First-principles data

We ran r²SCAN ΔSCF on r²SCAN+rVV10 geometries on a surface Al atom (bonded to F and 3 O, and to O of the adsorbate; 1.5 Å below the adsorbate-free surface's top heavy atom) beside intact adsorbed AlMe2(OiPr) on amorphous Al2O3 with a surface fluorine density of 7.2 nm⁻² (coverage = 0.90/nm2) (remark: its lab check passed, but had no case like this; one small patch, and a learned potential made the glass; the surface is metastable, as it has a lower form; a bond of the surface opens) and found that its aluminum 2p3/2 core-electron binding energy shift (ΔCEBE) from the same level in the substrate is 0.41 eV, its ΔBE_initial(Al 2p3/2) vs. substrate peak is 0.29 eV and its final-state contribution to the Al 2p3/2 core-level shift relative to the substrate peak is 0.12 eV.